Computed values

compound & functional & remark & bond dissociation enthalpy at 298 K [kJ mol⁻¹] \\
\hline
gas-phase reaction SbMe2(SH) → SbMe2 + SH & CCSD(T)//PBE0-D3(BJ) & not checked against measurements & 265.9 \\